Formula  Symmetry  Case  Method  Remark  Result
aluminum nitride  -  substitutional calcium on the aluminum site complexed with substitutional magnesium on the aluminum site, charge state -1, total spin 1/2, point group approx. Cs  r2SCAN on HSE06 geometries  -  spin population summed over all Al atoms 0.00 electrons; spin population summed over all Ca atoms 0.05 electrons; spin population summed over all Mg atoms 0.00 electrons; spin population summed over all N atoms 0.96 electrons
α-aluminium oxide  R-3c, #167  substitutional gallium on the aluminum site complexed with the hydrogen interstitial, charge state 0, total spin 1/2, approximate point group C3  PBEsol on HSE06 geometries  this charge is never the stable one  spin population summed over all Al atoms 0.02 electrons; spin population summed over all Ga atoms 0.01 electrons; spin population summed over all H atoms 0.59 electrons; spin population summed over all O atoms 0.39 electrons
bixbyite yttrium(III) oxide  -  substitutional aluminum on the yttrium site complexed with an oxygen vacancy, +1 charge state, spin-1/2, at the Y site with 6 O neighbors at an average distance of 2.28 Å, near-C1 symmetry  HSE06 hybrid DFT  -  spin population summed over all Al atoms 0.03 electrons; spin population summed over all O atoms 0.30 electrons; spin population summed over all Y atoms 0.68 electrons
monoclinic gallia  -  substitutional aluminum on the gallium site complexed with substitutional iron on the gallium site, charge +1, spin 2, on the Ga site with 6 O at a mean 2.00 Å and the Ga site with 6 O at a mean 2.00 Å, about C1 symmetry  HSE06 hybrid DFT  the ground state is unsure  spin population summed over all Al atoms 0.00 electrons; spin population summed over all Fe atoms 3.65 electrons; spin population summed over all Ga atoms 0.03 electrons; spin population summed over all O atoms 0.32 electrons